formula, system, theory, remark, "mean adsorption energy per F atom, F taken from gaseous HF minus ½ H2, negative if exothermic [eV]"
layer of F atoms adsorbed on stepped Mo(321), F coverage of 10.8 atoms/nm², r2SCAN+rVV10 on rescaled rev-vdW-DF2 geometries, the same calculation in rev-vdW-DF2 missed its lab check on pure metals, -1.82
layer of atomic fluorine on the (111) surface of palladium, F coverage of 10.1 atoms/nm², rev-vdW-DF2, "this method missed its lab check on pure metals; metastable, as a structure with a displaced host atom lies lower", 0.76
layer of atomic fluorine on the (111) surface of rhodium, F coverage of 5.3 atoms/nm², r2SCAN+rVV10 on rescaled rev-vdW-DF2 geometries, the same calculation in rev-vdW-DF2 missed its lab check on pure metals; the slab may have a lower magnetic state, -0.09